We ran r2SCAN on AlV2N (space group No. 194) and found that its density is 5.08 g/cc, its decomposition energy ΔEd (compound minus competing phases) is 33 meV/atom, its atomisation energy per atom is 5.32 eV/atom and its N(EF) is 0.50 per eV per atom.
When Hg3MgS4 (space group No. 215) is calculated with r2SCAN, the computed electronic band gap is 0.77 eV.